hexagonal Sr4Pd5Zn3 (#187)
functional: MS1
density of states within about 0.4 eV of the Fermi level: 0.371 states/eV per atom

NiAs-type ScTe
functional: DFT (PBEsol)
density of states within about 0.4 eV of the Fermi level: 0.779 states/eV per atom

face-centered cubic Ir, substitutional Ta, 1 out of 27
functional: OFR2
density of states within about 0.4 eV of the Fermi level: 0.880 states/eV per atom

tetragonal ScMnGe (#129), Cr on the Mn site, 1 out of 8
functional: LDA+SOC
density of states within about 0.4 eV of the Fermi level: 0.914 states/eV per atom
net spin moment of the cell: 13.19 μB
largest spin moment on one atom: 1.999 μB
largest orbital moment on one atom, in size: 0.019 μB

Ti2PtPdGa2 (P-6m2), Hg substituting for Ga (next to 3 Pd, 2 Pt and 6 Ti), 6.25% Hg
functional: HISS
density of states within about 0.4 eV of the Fermi level: 0.425 states/eV per atom

tetragonal Sc2Pt10SiGe (#139)
functional: r²SCAN+rVV10
density of states within about 0.4 eV of the Fermi level: 0.344 states/eV per atom
energy of mixing from ScPt5Si and ScPt5Ge in the P4/mmm structure: 3.782 meV/atom

orthorhombic Ti3Nb3Rh4Cu4Al2 (#42)
functional: mBEEF
density of states within about 0.4 eV of the Fermi level: 0.743 states/eV per atom

D024 TiPd3 (P63/mmc), Na substituting for Ti (site 2 of 2), 1 in 12
functional: DFT (PBEsol)
remark: doubtful: the average over energy may be far from the value at the Fermi level itself, and can even change the other way
density of states within about 0.4 eV of the Fermi level: 0.402 states/eV per atom

tetragonal MgPt2Ga (#139), neutral Ga vacancy, 32-atom supercell
functional: HSE06 hybrid DFT
density of states within about 0.4 eV of the Fermi level: 0.181 states/eV per atom

PtAu15 (P-6m2)
functional: DFT-LDA
density of states within about 0.4 eV of the Fermi level: 0.297 states/eV per atom

A15 V3Au (Pm-3n), Y substituting for Au, 1 in 8
functional: HSE06 hybrid DFT
density of states within about 0.4 eV of the Fermi level: 0.754 states/eV per atom

tetragonal LaCoGa6 (#123), In on the Ga site (next to 2 Co and 3 Ga), 1 out of 24
functional: r²SCAN+SOC
density of states within about 0.4 eV of the Fermi level: 0.396 states/eV per atom